First-principles data

Compound; Symmetry; System; Theory; Remark; Result
tetragonal Ti2Fe; I4/mmm; ε_biax = +1.5% in the (110) plane; PBEsol; -; volume 13.9 Å³ per atom
trigonal Fe3Co3Pd4; P3m1; -; EAM (force field); without LO-TO splitting; highest zone-center phonon frequency 300 cm⁻¹
Ga5AlP2Sb4; C2; -0.8% biaxial strain in the (001) plane; PBEsol; -; "hole mass (harmonic mean over directions) 0.111 m_e; energy relative to the unstrained cell 1.110 meV/atom; mean in-plane stress, positive in tension -0.812 GPa"
hexagonal TiNi7; P-6m2; -; EAM (force field); -; "shear modulus (Hill average) 66.33 GPa; Young's modulus (Hill average) 173.9 GPa; elastic constant C11 273.0 GPa; elastic constant C12 127.5 GPa; elastic constant C13 79.52 GPa; elastic constant C33 266.4 GPa"
tetragonal TiAg5; P4/mmm; -; PBEsol; -; "density of states within about 0.2 eV of the Fermi level 0.638 states/eV per atom; spin polarisation near the Fermi level -3.44 %; largest spin moment on one atom 0.487 μB"
monoclinic InSb3S3Te3; Pm; in the BiSb3S3Te3 lattice; HSE06+D3(BJ); -; computed band gap 0.58 eV
monoclinic yttrium sulfide (Y2S3); P21/m; in the Bi2S3 lattice; SOGGA; -; bulk modulus 22 GPa
monoclinic C5H12N2S; P21/c; pressurized to 0.5 GPa; r2SCAN+D3(BJ); -; hole mass (harmonic mean over directions) 3.136 m_e
orthorhombic Al2PSb; Pmc21; -; r2SCAN; -; formation energy -0.44 eV per atom
monoclinic GaIn4AsSb4; Cm; -; PBEsol; -; volume 32.0 Å³ per atom
tetragonal MoNi2Ga; P4/mmm; -; LDA; -; "density of states within about 0.2 eV of the Fermi level 0.782 states/eV per atom; mean Fermi velocity 3.900 10⁵ m/s"
cubic Ba3SnO5; P-43m; -; r2SCAN; doubtful: the cell is unstable against strain in DFT; "shear modulus (Hill average) 12.48 GPa; Young's modulus (Hill average) 35.38 GPa; elastic constant C11 84.99 GPa; elastic constant C12 64.23 GPa; elastic constant C44 14.12 GPa; Poisson's ratio (Hill average) 0.417"
monoclinic C4H9PO4Te; Pc; -; rVV10; -; computed smallest direct gap 2.776 eV
hexagonal Au2Ga; P63/mmc; -; sX-LDA; -; computed band gap 0.00 eV
rhombohedral Al2B3P4As; R3m; -3% equibiaxial strain in (0001), other strain components zero; SevenNet-l3i5 (machine-learned potential); -; "energy relative to the unstrained cell 20.98 meV/atom; mean in-plane stress, positive in tension -8.143 GPa"
monoclinic BeZnSnGeP4; C2; -; PET-MAD-S 1.6 (machine-learned potential); -; volume 20.0 Å³ per atom
MnAu5; Pmmn; -2.4% biaxial strain in the (100) plane; PBEsol; -; net magnetic moment 0.71 μB per atom
tetragonal AgAuZnSiTe4; I-4; -; HLE16; -; computed smallest direct gap 0.496 eV
monoclinic C6H6S6; P21/c; ε_[010] = +1.6%, uniaxial; rVV10; -; computed smallest direct gap 2.126 eV
tetragonal Ta3PdAu2; P4/mmm; -; MACE-MPA-0 (machine-learned potential); -; volume 17.1 Å³ per atom
monoclinic CuGeSiP3; Cc; -; PET-MAD-S 1.6 (machine-learned potential); -; formation energy -0.20 eV per atom
triclinic AgSb2Br12; P-1; ε_biax = -1.2% in the (001) plane; LDA; -; density of states within about 0.4 eV of the Fermi level 0.618 states/eV per atom
orthorhombic AuAgGa2; Cmcm; -; PET-OMat-S (machine-learned potential); -; lowest optical phonon at the zone centre (negative if imaginary) 26.70 cm⁻¹
MnPtNi4; C2/m; -; MACE-MPA-0 (machine-learned potential); -; formation energy -0.13 eV per atom
Mo6MnFeAl4C4; Cm; +0.8% uniaxial strain along [010]; PBEsol; -; "density of states within about 0.4 eV of the Fermi level 0.547 states/eV per atom; spin polarisation near the Fermi level -18.75 %; largest spin moment on one atom 1.561 μB; energy relative to the unstrained cell 0.668 meV/atom; uniaxial stress, positive in tension 2.212 GPa"
trigonal NiAgCuAl5; P3m1; -; PBEsol; -; volume 14.9 Å³ per atom
CrFe6Ni7; P4/mmm; at 1.5 GPa; PBEsol; -; volume 10.6 Å³ per atom
Ag3TeF8; C222; -; r2SCAN; doubtful: it includes the strain energy of another functional's geometry; formation energy -1.53 eV per atom
Pb3SnTe4; C2/m; +1% biaxial strain in the (001) plane; M06-SX; -; computed smallest direct gap 1.029 eV
W2N3; P63/mmc; +3.6% uniaxial strain along [0001], other dimensions held; LDA; -; density of states within about 0.2 eV of the Fermi level 0.425 states/eV per atom
monoclinic C2H2N4O12; P21/c; ε_biax = -2.4% in the (010) plane; rVV10; -; "hole mass (harmonic mean over directions) 3.064 m_e; energy relative to the unstrained cell 1.075 meV/atom; mean in-plane stress, positive in tension -0.694 GPa"
tetragonal Na2SnBrI3; I4mm; -; PBEsol; -; volume 42.2 Å³ per atom